Calculated properties

crystal  space group  case  functional  remark  result
YAl3N4  Cm  Zr at the Al position, ordered alloy, 2a site coordinated by 4 N at an average distance of 1.95 Å, under the growth conditions most favorable for this defect, Δμ_Zr = -3.08 eV and Δμ_Al = -2.23 eV relative to the elemental phases  r2SCAN with HSE06 band edges  the host itself is unstable; the chemical potentials are unsure; not checked against measurements  formation energy with Fermi level at valence band top (charge +1) -2.01 eV; formation energy with Fermi level at valence band top (charge -1) 5.42 eV; formation energy with Fermi level in mid gap -0.16 eV
amorphous indium gallium zinc oxide with an atomic ratio of In:Ga:Zn = 2:1:3  -  O atom (bonded to 3 In and 1 Zn at 2.01 to 2.23 Å), undefected host, quenched structure no. 1  DFT (r2SCAN)  such values missed their lab check; a learned potential made the glass  quadrupole coupling C_Q of ¹⁷O -1.01 MHz; field-gradient asymmetry η 0.62
gas-phase reaction GaMe3(NHMe2) → GaMe3 + HNMe2  -  -  PBE0-D3(BJ)  this method missed its lab check  bond dissociation enthalpy at 298 K 81.9 kJ/mol; reaction entropy at 298 K and 1 bar 169 J/(mol K)
gaseous (tert-butyl)phosphine (PH2(tBu))  -  C atom (bonded to 3 C and P), single molecule in vacuum  RPBE ΔSCF on r2SCAN+rVV10 geometries  -  core-level C 1s binding energy (from the vacuum level, calibrated to one measured line) 290.74 eV; core-level C 1s binding-energy shift (relative to C bonded to 4 H in gaseous CH4) -0.10 eV
native copper oxide modeled as Cu2O(100) with 5.6 bridging OH nm⁻²  -  reaction Hf(NMe2)4 → Hf(NMe2)3* + NMe2* (Hf(NMe2)4 = tetrakis(dimethylamido)hafnium) at a full inhibitor layer of butylphosphonic acid (bound by BuPO3H2 + OH* → PC4H10O3* + H2O; 5.6 per nm²), less one molecule per cell,, 10 Pa gas pressure, 1.43 nm² cell  transition-state theory on HSE06-D3(BJ)//r2SCAN+rVV10  not checked against measurements; from a constrained structure, not a true saddle; the reference layer relaxed to a lower form; with estimated vibrations  log10 of the rate constant of the reaction from the adsorbed state in s⁻¹ (250 °C) -67.5
monoclinic ZrO2  -  Os at the Zr position, net magnetization 1 μB (q = -3), 0 μB (q = -4), metastable geometry for q = -4  HISS + one-dimensional multiphonon theory with HSE06 coupling  one charge is never the lowest (negative U); it has rearranged away from the named sites; the repulsion is overstated; such values missed their lab check badly, and real capture can be far faster  direct multiphonon capture cross-section at 300 K (electron capture at charge -3) 9.7e-23 cm²
surface-fluorinated β-Ga2O3(010), 11.6 F nm⁻²  -  ligand transfer F* + HI → I* + HF, which hands I to a top Ga atom (originally bonded to 3 F and 2 O), A = 1.37 nm² per surface cell  RPBE//r2SCAN+rVV10  r2SCAN+rVV10 missed its lab check on barriers; a higher saddle may lie on the way; the saddle covers only a later part of the step; the saddle covers only part of the step; the saddle may be that of another motion; the surface is metastable, as it has a lower form  reverse barrier (from the adsorbed products) 0.32 eV
amorphous In-Ga oxide (In:Ga = 3:1)  -  Ga atom (neighbours O at 1.79, 1.82 and 1.83 Å; H at 1.67 Å; nearest metal Ga at 3.06 Å; 1.67 Å from the defect) at an O vacancy holding one H (charge -1; as H on metal; the missing O was bonded to 2 In and 2 Ga; nearest metals Ga at 2.0 Å, In at 2.2 Å, In at 2.4 Å, Ga at 2.5 Å and Ga at 3.3 Å)  HSE06 on r2SCAN geometries  such values missed their lab check; a learned potential made the glass; it may ionize in a larger cell; metals trap two of the electrons, and in HSE06 such forms are almost never as stable as charge +1; includes a lasting rearrangement of the glass; the sign means little, as η is near 1  quadrupole coupling C_Q of ⁷¹Ga 18.1 MHz; field-gradient asymmetry η 1
gas-phase reaction Ru(cyclo[CHCHCHCHN])(EtCp) + SiH(NH2)3 → RuH(EtCp) + Si(NH2)3(cyclo[NCHCHCHCH])  -  second reactant: a molecular model of a hydride on nitride; surface modeled: silicon nitride  transition-state theory with Eckart tunneling on r2SCAN-D4//ωB97X-D3(BJ)  not checked against measurements; in ωB97M-V at 300 °C it's limited by the products' separation, so only an upper bound; another of the model's groups binds in the highest saddle, which may lie too low  log10 of the rate constant in cm³ molecule⁻¹ s⁻¹ (100 °C, high-pressure limit) -34.4; log10 of the rate constant in cm³ molecule⁻¹ s⁻¹ (200 °C, high-pressure limit) -28.8; log10 of the rate constant in cm³ molecule⁻¹ s⁻¹ (300 °C, high-pressure limit) -25.2; log10 of the rate constant in cm³ molecule⁻¹ s⁻¹ (400 °C, high-pressure limit) -22.7
oxygen vacancy in a stack of (010)-oriented monoclinic ZrO2 between two TiN(001) electrodes  -  in monoclinic ZrO2, 4.3 Å from the outermost electrode layer at interface 2, site with 3 Zr nearest neighbours, areal density 9.2×10¹³ cm⁻²  hybrid DFT (HSE06)  one site in one model  number of Bader electrons that the electrode gains from the defect 0.05; shortest distance across the vacancy, Zr-Zr 3.23 Å
α-Al2O3  -  Ga_i migration, path: the lowest for long-range travel, charge +3  hybrid DFT (HSE06)  a rival form or path lies close; not checked against measurements  lowest principal value of the saddle's elastic dipole less the ground state's orientation average (positive if it expands the crystal) -6.1 eV; middle principal value of the saddle's elastic dipole less the ground state's orientation average (positive if it expands the crystal) 6.9 eV; highest principal value of the saddle's elastic dipole less the ground state's orientation average (positive if it expands the crystal) 30.2 eV
Pt  Fm-3m  O_i migration, exposed to O2 at 1 bar, extrapolated from infinite dilution, ignoring compound formation  r2SCAN+rVV10 + harmonic transition-state theory on rescaled r2SCAN geometries and vibrations  the same calculation in r2SCAN missed its lab check on diffusivities; run without spin, though r2SCAN would give the crystal moments  log10 of the permeability in atoms/(m s) (100 °C) -23.8; log10 of the permeability in atoms/(m s) (400 °C) -5.0; log10 of the permeability in atoms/(m s) (800 °C) 3.8
hydroxylated anatase TiO2(001), OH_t density = 4.7 nm⁻² (t = terminal)  -  reaction O-Ti(NMe2)3* + H2O → O-Ti(NMe2)2(OH)* + HNMe2 (co-reactant's ligand exchange; following O-H* + Ti(NMe2)4 → O-Ti(NMe2)3* + HNMe2; the grafted Ti is bonded to one O of the surface), lateral cell area of 1.28 nm²  rev-vdW-DF2//r2SCAN+rVV10  not checked against measurements  adsorption energy before reaction (negative if bound) -0.63 eV; reaction energy (from the separated reactants to the separated products) -0.41 eV; reaction energy (from the separated reactants to the separated products, at the best site found) -0.57 eV; reaction energy (from the separated reactants to the adsorbed products, before desorption) -0.66 eV; desorption energy of the gaseous product 0.24 eV
a-InGaO (In:Ga = 1:5)  -  Ga atom (bonded to 4 O; 3.97 Å from the defect) at an O vacancy (charge +2; the missing O was bonded to 1 In and 3 Ga; nearest metals In at 2.0 Å, Ga at 2.2 Å, Ga at 2.4 Å, Ga at 2.8 Å and Ga at 3.3 Å)  DFT (r2SCAN)  not checked against measurements; a learned potential made the glass; includes a lasting rearrangement of the glass; without the cell's charged background, about 0.2 eV higher per unit of positive charge; with the core hole its sign may differ  initial-state Ga 1s binding-energy shift (relative to its element's mean in the defect-free film) 0.22 eV; initial-state Ga 1s binding-energy shift (relative to the same atom without the defect) 0.05 eV
TiN  Fm-3m  Ag migration by the vacancy mechanism, on Ti's site, paired with a vacancy of Ti  HSE06 on r2SCAN geometries  not checked against measurements; a hybrid on so coarse a k-mesh is unreliable in a metal; activation energies built on it missed their lab check  migration barrier (in all three dimensions) 3.29 eV
t-phase ZrO2 (P42/nmc) with 12.5% Fe (cation-site basis) and 3.12% compensating O vacancies (O-site basis)  -  no applied stress, one SQS realization with cell contents Zr28Fe4O62  HSE06 on r2SCAN+rVV10 geometries  the same calculation in r2SCAN+rVV10 missed its lab check; the tetragonal cell is distorted, and is tetragonal only on average  energy relative to the polar Pca21 phase -18.7 meV per formula unit